Computed values

Q: What does HSE12 give for CaBiS2Br in C2/m?
A: The calculated VBM–CBM gap is 2.98 eV.

Task: estimate the PBEsol result for the (001) wolframite-type FeVO$_{4}$ surface in No. 13 (4.8 Å film) (remark: not the ground state).
Answer: average distance from each atom to its closest neighbor 1.728 Å, film thickness (nucleus to nucleus) 4.052 Å and shortest interatomic distance 1.703 Å

Q: What does r2SCAN give for the (100) V$_{8}$N surface in No. 136 (8.6 Å film)?
A: The near-Fermi-level density of states (DOS, window half-width ≈ 0.2 eV) is 1.016 states/eV per atom.

Task: estimate the PBEsol result for the (11$\bar{2}$0) CoOsF$_{6}$ surface in No. 148 (5.2 Å film).
Answer: magnetic moment per atom 0.88 μB/atom

Q: What does HSE06 give for Ge$_{\mathrm{Si}}$ (site 2 of 4) in WSi$_{4}$C$_{5}$ in No. 156 (1 in 16)?
A: The near-Fermi-level density of states (DOS, window half-width ≈ 0.4 eV) is 0.136 states/eV per atom.

Task: estimate the PBEsol result for the (100) Ir$_{5}$Pt surface in No. 65 (3.8 Å film).
Answer: E$_{surf}$ 3.07 J/m2

Q: What does r²SCAN+rVV10 give for Co$_{\mathrm{Fe}}$ in CrFe$_{2}$AlC in No. 123 (1 in 12)?
A: The near-Fermi-level density of states (DOS, window half-width ≈ 0.4 eV) is 0.667 states/eV per atom, the spin polarization P close to the Fermi level is -45.13 %, the net magnetic moment of the simulation cell (spin only) is 31.18 Bohr magnetons and the maximum site-projected spin moment is 2.111 Bohr magnetons.

Q: What does LDA give for Zn$_{\mathrm{Au}}$ (site 6 of 7) in Au$_{13}$Cu$_{2}$ in No. 2 (1 in 26) (remark: doubtful: it includes the strain energy of another functional's geometry)?
A: The ΔE$_{sub}$ is -0.64 eV.